Calculated properties

Task: estimate the r2SCAN result for K2TcO2F4 (C2/m).
Answer: Bader volume averaged over K sites 18.5 Å^3, Bader volume averaged over Tc sites 8.9 Å^3, Bader volume averaged over O sites 15.3 Å^3 and Bader volume averaged over F sites 14.2 Å^3

Q: What does r2SCAN give for Mg5AgIn8 (I-4, no. 82)?
A: The Bader volume averaged over Mg sites is 8.5 Å^3, the Bader volume averaged over Ag sites is 22.2 Å^3 and the Bader volume averaged over In sites is 33.9 Å^3.

Q: What does r2SCAN give for ThGeN (P21/m, no. 11)?
A: The Bader volume averaged over Th sites is 20.6 Å^3, the Bader volume averaged over Ge sites is 27.0 Å^3 and the Bader volume averaged over N sites is 13.7 Å^3.

Task: estimate the r²SCAN+U result for SrMg14NiO16 (P4/mmm, no. 123).
Answer: Bader volume averaged over Sr sites 12.9 Å^3, Bader volume averaged over Mg sites 4.6 Å^3, Bader volume averaged over Ni sites 8.9 Å^3 and Bader volume averaged over O sites 14.4 Å^3

Q: What does r2SCAN give for La6Ru3Bi (P21/m, no. 11)?
A: The Bader volume averaged over La sites is 26.3 Å^3, the Bader volume averaged over Ru sites is 32.6 Å^3 and the Bader volume averaged over Bi sites is 45.6 Å^3.

Task: estimate the r²SCAN+rVV10 result for Rb3La3ZrTe8 (R-3m).
Answer: Bader volume averaged over Rb sites 30.2 Å^3, Bader volume averaged over La sites 23.8 Å^3, Bader volume averaged over Zr sites 15.7 Å^3 and Bader volume averaged over Te sites 51.5 Å^3

Q: What does r2SCAN give for Ag3GaAl6 (P-3m1, no. 164)?
A: The Bader volume averaged over Ag sites is 19.7 Å^3, the Bader volume averaged over Ga sites is 18.5 Å^3 and the Bader volume averaged over Al sites is 14.5 Å^3.

Q: What does r²SCAN+rVV10 give for NH3SO3 (Pbca, no. 61)?
A: The Bader volume averaged over N sites is 12.0 Å^3, the Bader volume averaged over H sites is 2.3 Å^3, the Bader volume averaged over S sites is 4.2 Å^3 and the Bader volume averaged over O sites is 16.5 Å^3.

Q: What does r²SCAN+rVV10 give for C15H21Br3 (R3, no. 146)?
A: The Bader volume averaged over C sites is 9.5 Å^3, the Bader volume averaged over H sites is 6.4 Å^3 and the Bader volume averaged over Br sites is 35.8 Å^3.

Q: What does r²SCAN+rVV10 give for Cu2ZnGeTe4 (I-4)?
A: The Bader volume averaged over Cu sites is 16.8 Å^3, the Bader volume averaged over Zn sites is 16.8 Å^3, the Bader volume averaged over Ge sites is 21.1 Å^3 and the Bader volume averaged over Te sites is 35.6 Å^3.

Q: What does r²SCAN+U give for CsRb2MoF6 (P21/c, no. 14)?
A: The Bader volume averaged over Cs sites is 35.7 Å^3, the Bader volume averaged over Rb sites is 26.9 Å^3, the Bader volume averaged over Mo sites is 13.0 Å^3 and the Bader volume averaged over F sites is 17.3 Å^3.

Task: estimate the r²SCAN+rVV10 result for C13H13FO4S (P-1, no. 2).
Answer: Bader volume averaged over C sites 9.4 Å^3, Bader volume averaged over H sites 6.3 Å^3, Bader volume averaged over O sites 16.4 Å^3, Bader volume averaged over S sites 15.7 Å^3 and Bader volume averaged over F sites 16.8 Å^3